Within rev-vdW-DF2 on r2SCAN+rVV10 geometries, Y single atom + V_Te(top) in free-standing 1H-MoTe₂ monolayer (remark: the same calculation in r2SCAN+rVV10 missed its lab check; the highest hop lies on one face, not in the crossing) is found to have a transition-state energy for penetration relative to the free atom of -1.88 eV and a transition-state energy for passing through the sheet, relative to an adatom on the pristine sheet of 0.00 eV.